Simulation summary

Ru(C2H5)Cp(CO)2 adsorbed on Ru(0001) precovered with 5.0 O per nm², surface cell area 1.59 nm² | rev-vdW-DF2 (remark: this method missed its lab check on clean surfaces) | binding energy to the surface (negative if bound): -2.18 eV | adsorption energy penalty vs. the clean surface (positive = weaker binding): 0.63 eV
third transition state for cleavage of the Ge–Si bond in the SiGe cluster model GeH2(OH)-SiH3 by OH⁻ in aqueous solution, 3 further explicit waters, etchant at 1 mol/L, associative path; at this point: H transfer | B3LYP-D4/C-PCM | r(Ge–Si_leaving): 4.108 angstrom | magnitude of the imaginary frequency ν‡: 1280 cm^-1